Calculated properties

| Crystal | Case | Theory | Remark | Energy relative to the bulk cubic (fluorite, Fm-3m) phase and free H2O at 0 K [meV per cation] |
|---|---|---|---|---|
| free-standing fluorite-type CeO2 (Fm-3m) nanosheet with (100) faces and 6 cation layers | with 1 H2O taken up on each face per 29 Å² cell | PBEsol on r2SCAN+rVV10 geometries | not checked against measurements | 230.9 |